Calculated properties

Crystal, Space group, System, Method, Remark, Result, measured
amorphous Al₂O₃ with 7.2×10¹⁴ OH/cm², -, "bis(ethylcyclopentadienyl)ruthenium adsorbed on a full inhibitor layer of aniline (bound by aniline + OH* → C6H6N* + H2O; 4.5 per nm²), less one molecule per cell,, 1.11 nm² slab cell, gas phase at 10 Pa", transition-state theory on ωB97M-V//r2SCAN+rVV10, not checked against measurements; crowded by its periodic images; one patch of a glass that a learned potential made; the slab has a lower form; with estimated vibrations, "log10 of the fractional coverage of physisorbed or chemisorbed intact molecules in equilibrium with the gas at 250 °C, not counting reactions -7.1", -
polar orthorhombic (Pca21) Hf0.5Zr0.5O2 with Ce on 6.25% of the cation sites, -, "(111) film at +2% biaxial strain, one quasi-random Hf15Zr15Ce2O64 cell, single domain, axis 1 the long one and 3 along the polarization as counted from fluorite", DFT-PBEsol, not checked against measurements, elastic tensor component C44 77 GPa; elastic tensor component C55 64 GPa; elastic tensor component C66 102 GPa, -
lone Co adatom on an octahedrally coordinated (1T) HfS₂ monolayer, -, -, transition-state theory on rev-vdW-DF2 with r2SCAN+rVV10's prefactor, the same calculation in r2SCAN+rVV10 missed its lab check on barriers, hop frequency per pathway in the easiest direction at 25 °C 2.2e-05 s⁻¹; hop frequency per pathway in the easiest direction at 100 °C 0.068 s⁻¹; hop frequency per pathway in the easiest direction at 250 °C 650 s⁻¹; hop frequency per pathway in the easiest direction at 400 °C 110000 s⁻¹, -
a free-standing (010) film of 8 cation layers cut from non-polar orthorhombic (Pbcn) ZrO2, -, "indexed on a 5.0 × 5.6 × 5.2 Å cell, bare", r2SCAN+rVV10, "not checked against measurements; the Pbcn crystal isn't quite a minimum; the film left that phase as it relaxed, and what it became depends on the search; the k-mesh can miss a band edge", IP (average of both sides) 7.51 eV; electron affinity χ (two-surface average) 3.53 eV; calculated electronic band gap (counting any surface states) 3.98 eV, -
production of NH₂⁻ plus WCl₃ by dissociative attachment of a free electron to vapor-phase WCl₃(NH₂), -, -, ωB97M-V//ωB97X-D3(BJ), not checked against measurements, thermochemical reaction threshold ΔE(0 K) 2.93 eV, -
amorphous hydrogenated silicon with 10 at.% hydrogen content (simulated as H₁₂Si₁₀₈), -, "one NH3 molecule, lowest-energy site in one cell, centered 2.64 Å from the nearest atom of the pristine glass, shortest H–H contact 1.87 Å", r2SCAN+rVV10, not checked against measurements; a learned potential made the glass; bonds of the glass change; counted from a lower form of the glass, "solution energy (relative to the free gas, negative if bound) -1.24 eV; change in zero-point energy on dissolution 0.12 eV", -
lithium–hafnium neutral-atom pair in isolation, -, "lowest-energy state found, with respect to the isolated atoms", scalar-relativistic CCSD(T), not checked against measurements, E_int at R = 0.125 Å 9115.2 eV; E_int at R = 0.15 Å 6515.7 eV; E_int at R = 0.2 Å 3605.5 eV; E_int at R = 0.25 Å 2177.1 eV; E_int at R = 0.3 Å 1413.2 eV; E_int at R = 0.35 Å 964.2 eV, -
Ta(110) (clean surface), -, "butanethiol adsorbed, 1.23 nm² supercell", r2SCAN+rVV10, -, "dipole moment change per cell upon adsorption (positive end outward = positive) 0.61 e Å; work function change upon adsorption -0.90 eV; zero-point vibrational energy correction to E_ads 0.02 eV; adsorption entropy ΔS_ads at 250 °C and 1 bar, harmonic approximation -189 J/(mol K)", -
polar orthorhombic hafnium oxide, Pca2₁, "point defect Ti_Hf, M_tot = 0 μ_B at q = 0, M_tot = 1 μ_B at q = -1", DFT (r2SCAN), such energies were too low in their lab check, vertical emission energy for radiative capture of an electron by the defect in charge state 0 0.70 eV; vertical electron photoionization energy of the defect in charge state -1 2.59 eV; vertical emission energy for radiative capture of a hole by the defect in charge state -1 2.35 eV; Franck-Condon photoionization energy for hole release from charge 0 4.23 eV, -
gas-phase reaction TiMe2 → TiMe + Me, -, -, r2SCAN-D4//PBE0-D3(BJ), -, reaction enthalpy for bond cleavage at 298 K 248.2 kJ mol⁻¹, -
a-Ga-Zn-O (cation ratio Ga:Zn = 1:5), -, "Zn atom (neighbours O at 2.01, 2.06 and 2.11 Å; nearest metal Zn at 2.92 Å; 2.1 Å from the defect) with the most spin in its sphere at an O vacancy (charge +1; the missing O was bonded to 4 Zn; nearest metals Zn at 1.8 Å, Zn at 2.1 Å, Zn at 2.3 Å, Zn at 2.5 Å and Zn at 3.4 Å)", DFT (r2SCAN), a learned potential made the glass; this form is never the stable one in HSE06, spin-up minus spin-down s-electron count in the atomic PAW sphere 0.065 electrons; spin-up minus spin-down p occupancy of the atom's PAW sphere 0.038 electrons; d contribution to the atomic spin moment inside the PAW sphere 0.007 electrons, -
"NH₃ adsorbed on a-Si₂N₂O (1.7 NH₂ nm⁻², 3.4 OH nm⁻², 3.4 NH nm⁻²)", -, "intact molecule, surface coverage 0.85 nm^-2", r2SCAN+rVV10, "one small patch, and a learned potential made the glass; the surface is metastable, as it has a lower form", "shortest H-bond distance r(H···N), surface O-H donor 1.52 angstrom; largest Δd(N-H) on adsorption 0.006 angstrom", -
ZrO₂ in the monoclinic P21/c phase with cation-site fractions of 6.25% La and 3.12% Si and a compensating O-site vacancy fraction of 1.56%, -, "stress-free, Zr₂₉La₂SiO₆₃ SQS supercell, one configuration", r2SCAN+rVV10, not checked against measurements; the monoclinic phase is strongly distorted, B_H 169 GPa; G_VRH 78 GPa, -
Ir (iridium), Fm3̄m, "freestanding (100) thin film (t = 0.77 nm), 4 atomic planes, ordered array of 6.7 F adatoms per nm² on the upper surface, at 300 K, current flow in the [001] direction", RPBE on rescaled r2SCAN geometries, not checked against measurements, "ballistic conductance per unit width 15.2 G₀/nm; ballistic conductance normalised to cross-sectional area 1.52 ×10¹⁵ S/m²; ratio of ballistic conductance per cross-sectional area to that of the bulk 0.756; σ/σ_bulk (same constant τ) 0.420; G_bal/G_bal,clean along the same crystal direction 0.691", -
gaseous CF3CH2OH, -, "name: 2,2,2-trifluoroethanol", CCSD(T)//ωB97X-D3(BJ), not checked against measurements; the ion is at best metastable, AEA (anion consists of loosely bound fragments) -0.30 eV; vertical electron detachment energy of the weakly bound anionic fragment complex 4.79 eV, -
gas-phase reaction VO(OiPr)3 + H2O → VO(OH)(OiPr)2 + iPrOH, -, -, transition-state theory on r2SCAN-D4//PBE0-D3(BJ), not checked against measurements; the barrier from the reactants' complex may be much higher, decadic logarithm of the rate per molecule (s⁻¹) at T = 200 °C with 100 Pa of the co-reactant -1.3; decadic logarithm of the rate per molecule (s⁻¹) at T = 300 °C with 100 Pa of the co-reactant -0.6; decadic logarithm of the rate per molecule (s⁻¹) at T = 400 °C with 100 Pa of the co-reactant -0.1, -
Ag (silver), Fm3̄m, "hop of a single Sb impurity into an adjacent Ag vacancy, migration path of 2.9 Å, initial-to-final site vector (0, 0.5, 0.5) in crystal coordinates", RPBE, not checked against measurements, migration barrier 0.47 eV, -
periodic bulk crystal of ZrF₄, C2/c, etch reaction ZrF4(s) + 2 HCl(g) → ZrF2Cl2(g) + 2 HF(g), r2SCAN+rVV10, -, ΔE_rxn per atom removed (overall reaction) 2.98 eV, -
3-layer stack of H-MoTe2 in AbA BcB AbA stacking, -, "planes listed from the bottom, A/B/C for anions, vertical displacement field given as D/ε0, positive values point upward, coordinates frozen, lower vacuum potential subtracted from upper, not counting the external field's own drop", r2SCAN+rVV10, not checked against measurements, "electrostatic potential difference at 2 V/nm (above minus below, excluding the applied field's own drop) 3777.8 mV", -
Σ29 (730)[001] symmetric tilt grain boundary in rock-salt TiN, -, -, LAK + Landauer transport, the same calculation in r2SCAN missed its lab check on pure metals' clean boundaries, Sharvin-corrected specific resistance 1.69 fΩ m²; 1 − T̄ (T̄ = mean electron transmission probability) 67.2 %; ballistic Landauer conductance per unit area 0.3981 ×10¹⁵ S/m², -
a-Ga-Zn-O (cation ratio Ga:Zn = 2:1), -, "Ga atom (bonded to 4 O; 3.72 Å from the defect) at an O vacancy holding one H (charge +1; as H on metal; the missing O was bonded to 2 Ga and 1 Zn; nearest metals Ga at 1.8 Å, Zn at 2.2 Å, Ga at 2.8 Å, Ga at 3.1 Å and Ga at 3.3 Å)", LAK on r2SCAN geometries, "such values missed their lab check; a learned potential made the glass; the sign means little, as η is near 1", gallium-71 quadrupolar coupling C_Q 21.2 MHz, -
"SiO₂ etching by aqueous HF₂⁻ plus NH₄⁺ (cluster Si(OSiH₃)₃-OH, Si-O bond broken)", -, "3 more waters included explicitly, 1 mol dm⁻³ etchant with its components already associated, proceeds associatively, not by the lowest path found", ωB97M-V/SMD//B3LYP-D4, this method missed its lab check, maximum Gibbs energy rise from the reactants or any minimum to a later transition state at 25 °C 55.4 kJ mol⁻¹, -
"V_O defect in amorphous In-Ga-Zn oxide, In/Ga/Zn = 2/1/1", -, "mean over samples, E_F = E_CBM, vs. ½O₂", HISS, a learned potential made the glass; not checked against measurements, "E_form,min + E_mig (long-range), charge +2 4.13 eV", -
B2 ScAg, Pm-3m, -, LAK, not checked against measurements, Sharvin conductance per unit area through the (001) plane 0.701 ×10¹⁵ S/m²; Sharvin conductance per unit area through the (110) plane 0.796 ×10¹⁵ S/m²; Sharvin conductance per unit area through the (111) plane 0.844 ×10¹⁵ S/m²; direction-averaged specific Sharvin conductance 0.787 ×10¹⁵ S/m², -
diamond cubic Si, Fd-3m, "vacancy of Si next to interstitial O, charge +1, spin 1/2, about C2v symmetry", DD-PBE0 on HSE06 geometries, -, total spin population on the O atoms 0.06 electrons; total spin population on the Si atoms 0.94 electrons, -
the first intermediate in the aqueous cleavage of the Si-Ge bond of Si(GeH3)(OH)2-GeH3 (a cluster model of SiGe) by HF with acetic acid, -, "3 further explicit waters, etchant at 1 mol/L, its parts already together, associative path; at this point: adduct", B3LYP-D4/C-PCM, -, Si–Ge distance to the leaving group 2.396 angstrom; new-bond length d(Si–F) 1.916 angstrom; new bond–leaving group bond angle 85 °, -
HfZrO4, P21, "interstitial Ti, an ordered alloy", DFT (r2SCAN), this charge state isn't settled, Bader charge on Ti for defect charge state q = +4 2.26 e; Bader charge on Ti for defect charge state q = +3 1.97 e; Bader charge on Ti for defect charge state q = +2 1.65 e; Bader charge on Ti for defect charge state q = +1 1.46 e; Bader charge on Ti for defect charge state q = 0 1.21 e, -
amorphous InGaZnO₄ with a low mass density of 4.75 g cm⁻³, -, "In atom (neighbours O at 2.02, 2.06, 2.07 and 2.11 Å; nearest metal Ga at 3.13 Å; 2.48 Å from the defect) at an O vacancy (charge +2; the missing O was bonded to 1 In and 2 Ga; nearest metals In at 2.5 Å, Ga at 2.6 Å, Ga at 2.8 Å, Zn at 3.3 Å and Zn at 3.3 Å)", DFT (r2SCAN), "such values missed their lab check, which had only other elements; a learned potential made the glass", ¹¹⁵In NMR quadrupolar coupling parameter C_Q 341 MHz; electric-field-gradient (EFG) asymmetry η 0.57, -
NiSi (nickel monosilicide), Pnma, "(001) face, outer planes as cut: Ni/Ni/Si/Si at depths of 0.0/0.7/1.3/2.2 Å, axes: 5.2 × 3.4 × 5.6 Å", optB88-vdW//rev-vdW-DF2, not checked against measurements, work function 4.49 eV, NiSi (Pnma): work function 4.82 eV
brookite TiO₂:Bi (2 Bi_Ti + 1 V_O per 16 f.u.), -, "lowest-energy config. found, stress σ = 0, s.g. P1", r2SCAN+rVV10, not checked against measurements; the brookite cell's phonons weren't tested, length of the shortest cell axis 5.202 angstrom; intermediate unit-cell dimension 5.500 angstrom; length of the longest unit-cell vector 9.300 angstrom; V_cell/Z 33.25 Å³; greatest distance of any atom from its ideal site 0.41 angstrom, -
amorphous Ga-Zn oxide (Ga:Zn = 1:2), -, "Ga atom (bonded to 4 O; 2.43 Å from the defect) at interstitial H (charge +1; as a hydroxyl; nearest metals Zn at 2.3 Å, Ga at 2.4 Å, Ga at 2.8 Å, Zn at 3.0 Å and Zn at 3.1 Å)", DFT (r2SCAN), such values missed their lab check; a learned potential made the glass; includes a lasting rearrangement of the glass, gallium-71 quadrupolar coupling C_Q 25.3 MHz; electric-field-gradient (EFG) asymmetry η 0.54, -
nitrogen–phosphorus neutral-atom pair in isolation, -, "head-on approach along the lowest potential curve found, at the stated c.m. energy", scalar-relativistic ωB97M-V, not checked against measurements, r_min(E = 1000 eV) 0.3116 angstrom; r_min(E = 3000 eV) 0.1813 angstrom, -